Calculated properties

ZrRb2BrCl5 (space group I4mm, tetragonal)
functional: B3PW91
calculated band gap: 4.9 eV